When monoclinic Ni$_3$(P$_2$O$_7$)$_2$ (P2$_1$/c, no. 14) is calculated with r2SCAN+U, the magnetisation is 0.20 T and the spin polarisation at Fermi level is 100 %.

When Mg2RhPd (P4/mmm) is calculated with DFT-r2SCAN, the mean Bader charge (Mg) is 1.58 e, the mean Bader charge (Rh) is -1.70 e and the mean Bader charge (Pd) is -1.47 e.

We ran DFT-r2SCAN on trigonal Ag$_3$Ga$_6$Al (P$\bar{3}$m1, no. 164) (remark: metallic, and in good metals electrons carry most of the heat) and found that its bulk over shear modulus is 3.25, its longitudinal sound speed is 3.84 km/s, its transverse sound speed is 1.79 km/s, its mean sound speed is 2.02 km/s, its Debye temperature is 233 K and its minimum lattice thermal conductivity is 0.62 W/(m K).

We ran DFT-r2SCAN on tetragonal Sc$_4$SiTe$_3$ (I4/mmm, no. 139) and found that its electrons per atom (filled shells, Te 5p) is 4.7 and its band centre from the Fermi level (filled shells, Te 5p) is -4.36 eV.

When hexagonal TmHg$_3$ (P6$_3$/mmc, no. 194) is calculated with DFT-r2SCAN, the volume is 22.7 Å³ per atom.

We ran DFT-r2SCAN on tetragonal NiPdPtCu (I$\bar{4}$m2, no. 119) and found that its mean Bader basin volume (Ni) is 10.4 Å³, its mean Bader basin volume (Pd) is 14.7 Å³, its mean Bader basin volume (Pt) is 17.4 Å³ and its mean Bader basin volume (Cu) is 10.3 Å³.

When orthorhombic Rb$_2$MgPo$_2$ (Ibam, no. 72) is calculated with DFT-HSE06, the theoretical least direct gap is 2.39 eV, the theoretical band gap with spin-orbit coupling is 1.65 eV and the theoretical least direct gap with spin-orbit coupling is 1.65 eV.

When orthorhombic BaGeSe$_2$ (Pmc2$_1$, no. 26) is calculated with r2SCAN+rVV10 shifted to the HSE06 gap, the theoretical onset above band gap is 0.09 eV, the onset of direct absorption at 10 per μm is 1.85 eV, the direct absorption at 589 nm is 16 per μm and the efficiency of an ideal solar cell 0.5 μm thick by direct absorption is 30.6 %.

When hexagonal BaThN$_2$ (P6$_3$/mmc, no. 194) is calculated with DFT-r2SCAN, the electron density of states mass is 0.98 m_e, the effective density of conduction states at 300 K is 2.4e+19 per cm³, the distance to the next conduction band is 0.98 eV, the hole mass is 0.76 m_e, the hole density of states mass is 1.2 m_e and the effective density of valence states at 300 K is 3.1e+19 per cm³.

We ran r2SCAN+SOC on triclinic C$_{14}$H$_{17}$BrCl$_2$N$_2$S (P$\bar{1}$, no. 2) and found that its valence spin splitting is 0.00 meV, its valence spin splitting coefficient α is 0.00 eV Å, its conduction spin splitting is 0.00 meV and its conduction spin splitting coefficient α is 0.00 eV Å.

We ran r2SCAN+rVV10 on monoclinic Sn$_2$PoSe$_6$ (C2/m, no. 12) and found that its electron effective mass is 0.42 electron masses.

We ran r2SCAN+U+rVV10 shifted to the HSE06 gap on trigonal CsKMoBr$_6$ (P312, no. 149) and found that its theoretical onset above band gap is 0.10 eV, its onset of direct absorption at 10 per μm is 2.14 eV and its efficiency of an ideal solar cell 0.5 μm thick by direct absorption is 23.7 %.